Simulation summary

| Compound | Symmetry | System | Theory | Remark | Result |
|---|---|---|---|---|---|
| ordered Mg0.5Cd0.5Te (11-20) | R3m | 11.4 Å film | r2SCAN meta-GGA | - | ⟨d_NN⟩ 2.771 Å; distance between the top and bottom atomic planes of the slab 9.689 Å; minimum atomic pair distance r_min 2.728 Å |
| Ga2Ta3 (100) | P4/mbm | 6.8 Å film | DFT (PBEsol) | - | mean density of states in a window of roughly ±0.2 eV centred on E_F 0.770 states/eV per atom |
| KBr | R-3m | tellurium incorporated on the bromine sublattice (Te_Br), under -2.4% of biaxial strain in the (111) plane, 1 in 16 | PBE+D3 | doubtful: it includes the strain energy of another functional's geometry | energy of substitution 3.89 eV |
| GaAlNP (11-20) | R3m | 8.6 Å film | PET-MAD-S 1.6 (machine-learned potential) | - | surface energy γ 0.51 J/m2 |
| Hf3S4Se2 | - | Zr substituting for Hf (next to 5 S and 1 Se) in a sheet, 1 in 9 | revPBE | - | conduction band minimum below the vacuum level 4.95 eV |
| YRh3C | Pm-3m | neutral missing yttrium atom (v_Y), 40-atom cell, from the pure elements | DFT (PBEsol) | - | ΔE_f 4.85 eV |
| C49 HfSi2 (001) | - | 3.6 Å film | PET-OMat-S (machine-learned potential) | - | surface energy γ 1.54 J/m2 |
| HfO2 (001) | Pbca | 15.1 Å film | vdW-DF-cx | doubtful: it includes the strain energy of another functional's geometry | surface energy γ 2.02 J/m2 |